With DFT (PBEsol), we obtain for diffusion of the pair of substitutional Ti and a vacancy on Si sites along the Σ11 (113)[1-10] symmetric tilt grain boundary in fluorite NiSi2 (remark: not checked against measurements) a defect formation energy at the boundary minus that of the same defect in bulk NiSi<sub>2</sub> of -1.59 eV.